β-SnSe (Cmcm) by DFT (PBE) (remark: doubtful) → calculated band gap 0.27 eV [measured: SnSe (phase not stated): band gap = 0.9 eV (indirect, bulk)]